[r²SCAN+rVV10] clean (0001) facet of Ru, reaction Ru(tmm)(CO)3 → C7H5O3Ru* + H* (by C-H scission; Ru(tmm)(CO)3 = tricarbonyl(trimethylenemethane)ruthenium) at a full inhibitor layer of phenol (bound by phenol → C6H5O* + ½ H2; 2.5 per nm²), supercell area of 1.57 nm²: Bader charge of the reacting Ru atom at the transition state = 0.13 e, Bader charge of the reacting C atom at the transition state = -0.35 e, Bader charge of the reacting H atom at the transition state = -0.02 e